HSE06 run on InCa3AsO3 (P63/mmc) finished: calculated band gap = 0.82 eV